Simulation summary

Formula	Symmetry	System	Method	Remark	Result
C1 Si11	P-4m2	Si-site Ge (site 4 of 6), substitution level 1/44	r2SCAN+SOC	-	DOS within ~0.4 eV of EF 0.045 states/eV per atom
Fe4 Sc1 V1	F-43m	neutral C interstitial defect, 24-atom supercell	r²SCAN	doubtful	DOS within ~0.4 eV of EF 0.675 states/eV per atom; spin polarization ratio near the Fermi energy -33.72 %; total spin magnetic moment of the cell 26.14 Bohr magnetons; largest local magnetic moment (spin contribution) 2.653 Bohr magnetons
Ga9 Sc2 Zr1	P4/mmm	-	LDA	-	DOS within ~0.4 eV of EF 0.357 states/eV per atom
TiNbMo	P3m1	Ta substituting for Mo, 1 in 9	HISS	-	DOS within ~0.4 eV of EF 0.777 states/eV per atom
Ba2 O13 Zr6	C2/m	-	SOGGA	-	DOS within ~0.4 eV of EF 0.185 states/eV per atom
Sc3Pt2Al	C2/m	Ga substituting for Al, 1 in 6	GGA-PBEsol	-	DOS within ~0.4 eV of EF 0.616 states/eV per atom
Hf1 Ni2 Si2	I4/mmm	-	r2SCAN+rVV10	-	DOS within ~0.4 eV of EF 0.523 states/eV per atom
Cd6 Cu1 In1 O8	P-42m	-	r²SCAN	doubtful: it relaxed to a cell whose proportions differ from the given one's by over 8%	DOS within ~0.4 eV of EF 0.154 states/eV per atom; spin polarization ratio near the Fermi energy -58.32 %; largest local magnetic moment (spin contribution) 0.432 Bohr magnetons
La2Pt4AlGe3	P-4m2	Ba substituting for La, 1 in 8	HISS	-	DOS within ~0.4 eV of EF 0.396 states/eV per atom
In6 La5 Sr1	Immm	-	r²SCAN	-	DOS within ~0.4 eV of EF 0.650 states/eV per atom
In2 Pt9 W1	P4/mmm	Pt-site Al (site 3 of 4), substitution level 1/18	GGA-PBEsol	-	DOS within ~0.4 eV of EF 0.541 states/eV per atom
La1 P1 Pd1	P6_3/mmc	-	OFR2	doubtful	DOS within ~0.4 eV of EF 0.338 states/eV per atom
Al4 Ir3	C2/m	-	r²SCAN	-	DOS within ~0.4 eV of EF 0.372 states/eV per atom
Sr3SbO6	R-3	Ba substituting for Sr (site 1 of 2), 1 in 12	GGA-PBEsol	doubtful: the average over energy may be far from the value at the Fermi level itself, and can even change the other way	DOS within ~0.4 eV of EF 0.822 states/eV per atom
Ag1 Al2 Au1 Cu2 Mn2	P-4m2	-	AM05	doubtful	DOS within ~0.4 eV of EF 0.346 states/eV per atom; spin polarization ratio near the Fermi energy -20.28 %
Zr4TaNbSi4	P4/m	-	LAK	-	DOS within ~0.4 eV of EF 0.444 states/eV per atom
In3 S4	I4_1/amd	In-site Cr (6-fold site), substitution level 1/12	r²SCAN	-	DOS within ~0.4 eV of EF 0.223 states/eV per atom; spin polarization ratio near the Fermi energy -2.08 %; total spin magnetic moment of the cell 3.136 Bohr magnetons; largest local magnetic moment (spin contribution) 3.034 Bohr magnetons
Ca2 Pd4 Si3 Sn1	P-4m2	Sn-site In, substitution level 1/4	BLYP	-	DOS within ~0.4 eV of EF 0.470 states/eV per atom
As2 Sc3 Se1	C2/c	-	r2SCAN+rVV10	-	DOS within ~0.4 eV of EF 0.333 states/eV per atom
Pt4 S3 Te5	P3m1	neutral vacant S site (site 2 of 3), 36-atom supercell	r2SCAN+rVV10	-	DOS within ~0.4 eV of EF 0.363 states/eV per atom
Ti2In5	P4/mbm	-	r²SCAN	-	DOS within ~0.4 eV of EF 0.630 states/eV per atom
Nb2MoRu	P4/mmm	neutral Ru-on-Mo antisite, 32-atom cell	GGA-PBEsol	-	DOS within ~0.4 eV of EF 0.632 states/eV per atom
CuFeCo4Se8	I-4m2	neutral Se vacancy (next to 3 Co and 1 Cu), 28-atom cell	r2SCAN+rVV10	not the ground state	DOS within ~0.4 eV of EF 0.397 states/eV per atom; spin polarization ratio near the Fermi energy 0.29 %; total spin magnetic moment of the cell 9.055 Bohr magnetons; largest local magnetic moment (spin contribution) 3.195 Bohr magnetons
Nb1 S8 Ta2 W1	Pmm2	neutral W on the Ta site (site 2 of 2), 24-atom supercell	optB88-vdW	-	DOS within ~0.4 eV of EF 0.526 states/eV per atom